Simulation summary

GeBi$_2$Te$_4$, nanosheet, uniaxially strained in-plane by -1%, normal to a shortest lattice vector / PBE (remark: doubtful) / ionization potential: 4.60 eV
ZnAl$_2$S$_4$, nanosheet / PBE+D3 / ionization potential: 5.12 eV
ScAsSe$_2$Te, nanosheet / HSEsol (remark: doubtful) / ionization potential: 4.79 eV
ordered W$_{0.5}$Mo$_{0.5}$Se$_2$, nanosheet / LDA / ionization potential: 5.48 eV